Pt₄RhW (No. 47) was studied in r²SCAN, where its density of states at the Fermi energy including spin-orbit interaction equals 0.77 per eV per atom and its cohesion energy calculated with SO coupling equals 5.76 eV/atom. Ag₂IrBa₅ (No. 15) was studied in r²SCAN, where its average Bader volume per Ba atom equals 37.5 Å³, its average Bader volume per Ir atom equals 41.7 Å³ and its average Bader volume per Ag atom equals 50.8 Å³. Within r2SCAN+rVV10 shifted to the HSE06 gap, AlTl₄F₇ (No. 12) is found to have a long-wavelength index of refraction of 1.89, an optical dielectric constant of 3.57, a n at 589 nm of 1.95, a long-wavelength refractive-index anisotropy of 0.135, a birefringence at 589 nm of 0.165 and an Abbe number of 20. Within r²SCAN, VNaOF₄ (No. 14) is found to have a conduction-band density-of-states effective mass of 45 m_0, a conduction-band effective DOS at room temperature of 7.5e+21 per cm³, an energy difference between the first and second conduction bands of 0.00 eV, a hole effective mass of 9.9 m_0, an effective hole mass for density of states calculations of 8.9 m_0 and a VB effective density of states at room temperature of 6.6e+20 per cm³. Within r²SCAN, In₂Hf (No. 63) is found to have an optical absorption per unit volume of a small spherical particle in water between 400 and 700 nm of 11 μm²/μm³ and an optical absorption per unit volume of a small spherical particle in water between 700 and 1350 nm of 5.0 μm²/μm³. Within r²SCAN, MnRu3Ir12 (P4/mmm) is found to have a size of the spin moment per manganese atom with spin-orbit interaction included of 3.52 μ_B and a spin contribution to the total magnetic moment with SOC of 2.80 μB per formula unit. BaAcAlSe4 (P21/m) was studied in r2SCAN+rVV10, where its number of electrons in occupied 5p states per Ba atom equals 6.0, its barycentre of the filled part of the Ba 5p band referenced to the valence band edge E_v equals -12.90 eV, its number of electrons in occupied 3p states per Al atom equals 1.8, its number of electrons in occupied 6d states per Ac atom equals 1.8, its number of electrons in occupied 5f states per Ac atom equals 0.4 and its barycentre of the filled part of the Ac 5f band referenced to the valence band edge E_v equals -2.26 eV. Within HSE06, AgK₂AsCl₆ (No. 148) is found to have a computed VBM–CBM gap of 2.45 eV. HfBaSi₃O₉ (No. 188) was studied in r²SCAN, where its average Bader volume per Ba atom equals 26.6 Å³, its average Bader volume per Hf atom equals 9.8 Å³, its average Bader volume per Si atom equals 2.8 Å³ and its average Bader volume per O atom equals 16.7 Å³. Within r²SCAN, AlTa (No. 63) is found to have a maximum ρλ over the transport axes of 15.7 ×10⁻¹⁶ Ω m². Within r²SCAN, CuNi₄Sc₅ (No. 123) is found to have a G of 44.5 GPa, an elastic modulus (E) of 118 GPa, a lateral contraction ratio ν of 0.32, a density ρ of 5.48 g/cc, a bulk modulus of 112 GPa and a universal anisotropy index A^U of 0.09. P₂Se (No. 8) was studied in r2SCAN+rVV10, where its Pugh ratio (K/G) equals 1.82, its compressional wave velocity equals 3.38 km/s, its v_t equals 1.91 km/s, its average elastic wave velocity v_m equals 2.12 km/s, its Debye temperature θ_D equals 216 K and its minimal lattice thermal conductivity (k_min) equals 0.47 W/m-K.